DFT results

We ran LC-ωPBE-D3(BJ)/SMD//B3LYP-D4 on the aqueous oxidation of the Si-H bond of Si(SiH3)2F-H (a cluster model of silicon) by H2O2 with HF (3 further explicit waters, etchant at 1 mol/L, its parts already together, an alternative to the lowest path found, multistep oxidation) (remark: this method missed its lab check) and found that its largest free energy barrier at 25 °C measured from the reactants or any preceding minimum is 122.1 kJ/mol.
When the aqueous cleavage of the Si-C bond of SiF-CH2 at a corner of the cage Si4(CH2)6, whose other corners bear H (a cluster model of SiC) by HF2⁻ (3 additional explicit H₂O, etchant at 1 mol L⁻¹, alternative pathway (direct, no adduct) rather than the lowest found) is calculated with PBE0-D3(BJ)/SMD//B3LYP-D4 (remark: this method missed its lab check), the largest free energy barrier at 25 °C measured from the reactants or any preceding minimum is 171.6 kJ/mol.
We ran PBE0-D3(BJ)/SMD//B3LYP-D4 on the aqueous cleavage of the Si-N bond of SiF3-NHSiH3 (a cluster model of silicon nitride) by water (helped by H3PO4) (3 further explicit waters, etchant at 1 mol/L, associative path) (remark: this method missed its lab check; ωB97M-V's Si-N barriers are far below those from measured etch rates) and found that its largest free energy barrier at 25 °C measured from the reactants or any preceding minimum is 40.5 kJ/mol and its lg(k/s⁻¹) per bond from Eyring theory at 25 °C and c(etchant) = 1 mol/L is 5.7.
We ran DLPNO-CCSD(T)/CBS//B3LYP-D4 plus ωB97M-V/SMD solvation on hydrolysis of the Si–N bond in the SiBN cluster model Si(NH2)3-NHBH2 by H2O in aqueous solution (associative pathway in pure water, 3 extra explicit H2O) (remark: this method missed its lab check; probably overstates the barrier, as another protonated group would leave first; ωB97M-V's Si-N barriers are far below those from measured etch rates) and found that its largest free energy barrier at 25 °C measured from the reactants or any preceding on- or off-pathway minimum is 103.8 kJ/mol and its log10 of the per-bond transition state theory rate in s⁻¹ at 25 °C in pure H2O is -5.4.
When the aqueous cleavage of the Si-C bond of Si(OH)3-CH2OH (a cluster model of a low-k film, as made or after a plasma) by HF (extra explicit waters: 3, etchant: 1 M, mechanism: associative) is calculated with DLPNO-CCSD(T)/CBS//B3LYP-D4 plus ωB97M-V/SMD solvation (remark: this method missed its lab check), the largest free energy barrier at 25 °C measured from the reactants or any preceding minimum is 163.6 kJ/mol and the lg(k/s⁻¹) per bond from Eyring theory at 25 °C and c(etchant) = 1 mol/L is -15.9.
We ran LC-ωPBE-D3(BJ)/SMD//B3LYP-D4 on the aqueous-phase H3PO4 attack that cleaves the Y–O bond of the Y-silicate model cluster Y(OH)2(H2O)-OSi(OH)3 (3 extra explicit H2O, [etchant] = 1 M, incoming ligand coordinates to the metal first) (remark: this method missed its lab check; rough, as its top isn't a saddle; the metal has fewer neighbors than in many solids, so may react far more easily than its film; the metal may hold too few waters; ωB97M-V's barriers on metals are below measured ones; forms with a further bridge, which can be much lower, were left out) and found that its largest free energy barrier at 25 °C measured from the reactants or any preceding on- or off-pathway minimum is 44.6 kJ/mol and its lg(k/s⁻¹) per bond from Eyring theory at 25 °C and c(etchant) = 1 mol/L is 5.0.
When hydrolysis of the Si–O bond in the SiO2 cluster model Si(OH)3-OSi(OH)3 by H2O in aqueous solution (microsolvated by 3 additional waters, in pure water, associative channel, not the lowest located) is calculated with DLPNO-CCSD(T)/CBS//B3LYP-D4 plus ωB97M-V/SMD solvation (remark: this method missed its lab check), the largest free energy barrier at 25 °C measured from the reactants or any preceding minimum is 92.7 kJ/mol.
We ran ωB97M-V/SMD//B3LYP-D4 on the aqueous cleavage of the Ge-O bond of GeH2(GeH3)-OH (a cluster model of germanium) by HF (3 further explicit waters, etchant at 1 mol/L, associative path) (remark: this method missed its lab check) and found that its largest free energy barrier at 25 °C measured from the reactants or any preceding minimum is 65.6 kJ/mol, its lg(k/s⁻¹) per bond from Eyring theory at 25 °C and c(etchant) = 1 mol/L is 1.3 and its log10 of the bimolecular Eyring rate constant per bond (L mol⁻¹ s⁻¹, 25 °C, dilute limit) is 1.3.
We ran ωB97M-V/C-PCM//B3LYP-D4 on Si–H oxidation in Si(GeH3)F2–H (SiGe model cluster) by HO2⁻(aq) (3 additional explicit waters, etchant concentration 1 mol L⁻¹, via a stepwise oxidation mechanism, not the lowest route located) (remark: this method missed its lab check; rough, as a constrained structure stands in for a saddle; probably too high, as this functional overestimates saddles with a long O-O bond) and found that its largest free energy barrier at 25 °C measured from the reactants or any preceding minimum is 80.9 kJ/mol.
We ran ωB97M-V/SMD//B3LYP-D4 on the aqueous cleavage of the B-O bond of [B(OH)2F-OSiH3]⁻ (a cluster model of borosilicate glass) by water (helped by H3PO4) (reactants plus 3 explicit H2O, etchant conc. 1 M, dissociative mechanism) (remark: this method missed its lab check) and found that its largest free energy barrier at 25 °C measured from the reactants or any preceding minimum is 25.9 kJ/mol and its lg(k/s⁻¹) per bond from Eyring theory at 25 °C and c(etchant) = 1 mol/L is 8.3.
When the aqueous cleavage of the Si-O bond of Si(OH)3-OSi(OH)F2 (a cluster model of SiO2) by HF with H3O⁺ (3 further explicit waters, etchant at 1 mol/L, its parts already together, an alternative to the lowest path found, associative path) is calculated with ωB97M-V/C-PCM//B3LYP-D4 (remark: this method missed its lab check), the largest free energy barrier at 25 °C measured from the reactants or any preceding minimum is 69.5 kJ/mol.
We ran ωB97M-V/C-PCM//B3LYP-D4 on the aqueous cleavage of the Si-O bond of Si(NHSiH3)2(OH)-OSiH3 (a cluster model of silicon oxynitride) by acid hydrolysis with H3O⁺ (3 further explicit waters, etchant at 1 mol/L, an alternative to the lowest path found, associative path) (remark: this method missed its lab check) and found that its largest free energy barrier at 25 °C measured from the reactants or any preceding minimum is 74.4 kJ/mol.
When the rupture of the Si–O bond of Si(NHSiH3)(OSiH3)(OH)-OSiH3 (a model cluster for silicon oxynitride) by a water molecule with the aid of H3PO4 in aqueous solution (3 extra explicit H2O, [etchant] = 1 M, associative alternative to the lowest pathway found) is calculated with r2SCAN-D4/SMD//B3LYP-D4 (remark: this method missed its lab check), the largest free energy barrier at 25 °C measured from the reactants or any preceding minimum is 83.9 kJ/mol.
When the cleavage of the Ti–O bond by aqueous H2PO4⁻ in the Ti(OH)3-OTi(OH)3 cluster model of TiO2 (3 extra explicit H2O, [etchant] = 1 M, incoming ligand coordinates to the metal first) is calculated with PBE0-D3(BJ)/SMD//B3LYP-D4 (remark: this method missed its lab check; the metal has fewer neighbors than in many solids, so may react far more easily than its film; the metal may hold too few waters; ωB97M-V's barriers on metals are below measured ones; forms with a further bridge, which can be much lower, were left out), the largest free energy barrier at 25 °C measured from the reactants or any preceding minimum is 53.3 kJ/mol and the lg(k/s⁻¹) per bond from Eyring theory at 25 °C and c(etchant) = 1 mol/L is 3.5.
We ran ωB97M-V/C-PCM//B3LYP-D4 on the aqueous cleavage of the Si-Si bond of SiH2(SiH3)-SiH3 (a cluster model of silicon) by water (helped by NH3) (3 further explicit waters, etchant at 1 mol/L, associative path) (remark: this method missed its lab check) and found that its largest free energy barrier at 25 °C measured from the reactants or any preceding minimum is 90.6 kJ/mol and its lg(k/s⁻¹) per bond from Eyring theory at 25 °C and c(etchant) = 1 mol/L is -3.1.
When Si–O bond hydrolysis of the low-k SiCOH model cluster Si(CH3)(OH)2-OSiH3 in liquid water (associative pathway in pure water, 3 extra explicit H2O) is calculated with LC-ωPBE-D3(BJ)/SMD//B3LYP-D4 (remark: this method missed its lab check), the largest free energy barrier at 25 °C measured from the reactants or any preceding minimum is 108.7 kJ/mol and the log10 of the per-bond transition state theory rate in s⁻¹ at 25 °C in pure H2O is -6.2.
When solution-phase Si–Br scission by HF (halogen-etched silicon model cluster SiH2(SiH3)–Br, water as solvent) (extra explicit waters: 3, etchant: 1 M, mechanism: associative) is calculated with ωB97M-V/C-PCM//B3LYP-D4 (remark: this method missed its lab check; rough, as its top isn't a saddle), the largest free energy barrier at 25 °C measured from the reactants or any preceding minimum is 33.6 kJ/mol and the lg(k/s⁻¹) per bond from Eyring theory at 25 °C and c(etchant) = 1 mol/L is 6.9.
We ran PBE0-D3(BJ)/SMD//B3LYP-D4 on the H2PO4⁻-induced splitting of the Si–N bond of the water-solvated silicon nitride cluster Si(NH2)2(OH)-NHSiH3 (extra explicit waters: 3, etchant: 1 M, mechanism: associative) (remark: this method missed its lab check; ωB97M-V's Si-N barriers are far below those from measured etch rates) and found that its largest free energy barrier at 25 °C measured from the reactants or any preceding minimum is 36.5 kJ/mol and its lg(k/s⁻¹) per bond from Eyring theory at 25 °C and c(etchant) = 1 mol/L is 6.4.
We ran ωB97M-V/C-PCM//B3LYP-D4 on the aqueous cleavage of the Si-O bond of SiH-O at a corner of the cage Si4O6, whose other corners bear H (a cluster model of hydrogen silsesquioxane) by acid hydrolysis with H3O⁺ (extra explicit waters: 3, etchant: 1 M, mechanism: associative) (remark: this method missed its lab check; probably too high, as the hydronium must stay beside the bond) and found that its largest free energy barrier at 25 °C measured from the reactants or any preceding minimum is 72.6 kJ/mol and its lg(k/s⁻¹) per bond from Eyring theory at 25 °C and c(etchant) = 1 mol/L is 0.1.
When the aqueous cleavage of the Si-O bond of Si(CH3)2-O in the ring Si(CH3)2O(SiH2O)2 (a cluster model of a low-k organosilicate) by water (helped by H3PO4) (3 additional explicit water molecules, 1 M etchant, direct pathway without adduct formation) is calculated with ωB97M-V/C-PCM//B3LYP-D4 (remark: this method missed its lab check), the largest free energy barrier at 25 °C measured from the reactants or any preceding minimum is 99.1 kJ/mol and the lg(k/s⁻¹) per bond from Eyring theory at 25 °C and c(etchant) = 1 mol/L is -4.6.
We ran PBE0-D3(BJ)/SMD//B3LYP-D4 on the Si–N bond-breaking reaction between H3PO4 and Si(OH)3-N(SiH3)2 (silicon nitride in the cluster approximation) under aqueous conditions (extra explicit waters: 3, etchant: 1 M, mechanism: associative) (remark: this method missed its lab check; ωB97M-V's Si-N barriers are far below those from measured etch rates) and found that its largest free energy barrier at 25 °C measured from the reactants or any preceding minimum is 73.6 kJ/mol and its lg(k/s⁻¹) per bond from Eyring theory at 25 °C and c(etchant) = 1 mol/L is -0.1.
We ran PBE0-D3(BJ)/SMD//B3LYP-D4 on borosilicate glass B-O scission by H3PO4 (aqueous, cluster model B(OH)2-OSi(OH)3) (2 extra explicit H2O, [etchant] = 1 M, associative alternative to the lowest pathway found) (remark: this method missed its lab check) and found that its largest free energy barrier at 25 °C measured from the reactants or any preceding minimum is 61.6 kJ/mol.
When the aqueous etch step in which HF cleaves the Si-O bond of Si(OH)2-O in the ring cluster Si(OH)2O(SiH2O) used to model strained SiO2 (extra explicit waters: 3, etchant: 1 M, mechanism: associative) is calculated with LC-ωPBE-D3(BJ)/SMD//B3LYP-D4 (remark: this method missed its lab check), the largest free energy barrier at 25 °C measured from the reactants or any preceding minimum is 33.4 kJ/mol and the lg(k/s⁻¹) per bond from Eyring theory at 25 °C and c(etchant) = 1 mol/L is 6.9.
When the aqueous cleavage of the Si-O bond of Si(OH)2-O in the ring Si(OH)2O(Si(OH)2O) (a cluster model of strained SiO2) by OH⁻ (3 extra explicit H2O, [etchant] = 1 M, associative alternative to the lowest pathway found) is calculated with ωB97M-V/C-PCM//B3LYP-D4 (remark: this method missed its lab check), the largest free energy barrier at 25 °C measured from the reactants or any preceding minimum is 57.7 kJ/mol.
When H2F3⁻-mediated cleavage of the Si-O bond of Si(OH)3-OH in water (extra explicit waters: 3, etchant: 1 M, mechanism: associative) is calculated with DLPNO-CCSD(T)/CBS//B3LYP-D4 plus ωB97M-V/SMD solvation (remark: this method missed its lab check), the largest free energy barrier at 25 °C measured from the reactants or any preceding minimum is 48.3 kJ/mol and the lg(k/s⁻¹) per bond from Eyring theory at 25 °C and c(etchant) = 1 mol/L is 4.3.
When Si–N acid hydrolysis with H3O⁺(aq) at SiF2-NH in cyclo-SiF2NH(SiH2NH)2 (Si3N4 cluster model) (second alternative to the lowest reaction path found, via an associative mechanism, 3 extra explicit waters, c(etchant) = 1 mol/L) is calculated with PBE0-D3(BJ)/SMD//B3LYP-D4 (remark: this method missed its lab check; rough, as a constrained structure stands in for a saddle; ωB97M-V's Si-N barriers are far below those from measured etch rates), the largest free energy barrier at 25 °C measured from the reactants or any preceding minimum is 66.6 kJ/mol.
We ran LC-ωPBE-D3(BJ)/SMD//B3LYP-D4 on the oxidation of the Si–Ge bond in the SiGe cluster model Si(SiH3)2(OH)-GeH3 by H2O2 in aqueous solution (3 additional explicit water molecules, 1 M etchant, stepwise oxidation) (remark: this method missed its lab check; ωB97M-V's barriers for Ge and SiGe are far above those from measured etch rates) and found that its largest free energy barrier at 25 °C measured from the reactants or any preceding minimum is 109.9 kJ/mol and its lg(k/s⁻¹) per bond from Eyring theory at 25 °C and c(etchant) = 1 mol/L is -6.5.
When the Si–N bond-breaking reaction of SiF3-N(SiH3)2 (a cluster representing silicon nitride) with HF and H3PO4 in water (associative mechanism, not the lowest pathway located, 3 additional explicit waters, preformed etchant complex at 1 mol/L) is calculated with LC-ωPBE-D3(BJ)/SMD//B3LYP-D4 (remark: this method missed its lab check; ωB97M-V's Si-N barriers are far below those from measured etch rates), the largest free energy barrier at 25 °C measured from the reactants or any preceding minimum is 51.4 kJ/mol.
We ran LC-ωPBE-D3(BJ)/SMD//B3LYP-D4 on the aqueous cleavage of the Si-N bond of Si(NH2)3-NH2 (a cluster model of silicon nitride) by H2O2 (keeping its O-O bond) (extra explicit waters: 3, etchant: 1 M, mechanism: associative) (remark: this method missed its lab check; ωB97M-V's Si-N barriers are far below those from measured etch rates) and found that its largest free energy barrier at 25 °C measured from the reactants or any preceding minimum is 50.7 kJ/mol and its lg(k/s⁻¹) per bond from Eyring theory at 25 °C and c(etchant) = 1 mol/L is 3.9.
We ran LC-ωPBE-D3(BJ)/SMD//B3LYP-D4 on the aqueous wet-etch step in which water, with help from NH3, breaks the Si-O bond of the low-k OSG model Si(OSiH3)2(CH3)-OSiH3 (extra explicit waters: 3, etchant: 1 M, mechanism: associative) (remark: this method missed its lab check) and found that its largest free energy barrier at 25 °C measured from the reactants or any preceding minimum is 76.7 kJ/mol and its lg(k/s⁻¹) per bond from Eyring theory at 25 °C and c(etchant) = 1 mol/L is -0.7.
We ran ωB97M-V/SMD//B3LYP-D4 on Ge-H cleavage by HF(aq) in GeH3-H (3 extra explicit H2O, [etchant] = 1 M, associative alternative to the lowest pathway found) (remark: this method missed its lab check; ωB97M-V's barriers for Ge and SiGe are far above those from measured etch rates) and found that its largest free energy barrier at 25 °C measured from the reactants or any preceding minimum is 146.5 kJ/mol.
When the aqueous oxidation of the Ge-Ge bond of GeH(GeH3)F-GeH3 (a cluster model of germanium) by H2O2 (3 further explicit waters, etchant at 1 mol/L, multistep oxidation) is calculated with ωB97M-V/SMD//B3LYP-D4 (remark: this method missed its lab check; ωB97M-V's barriers for Ge and SiGe are far above those from measured etch rates), the largest free energy barrier at 25 °C measured from the reactants or any preceding minimum is 132.8 kJ/mol, the lg(k/s⁻¹) per bond from Eyring theory at 25 °C and c(etchant) = 1 mol/L is -10.5 and the log10 of the bimolecular Eyring rate constant per bond (L mol⁻¹ s⁻¹, 25 °C, dilute limit) is -10.5.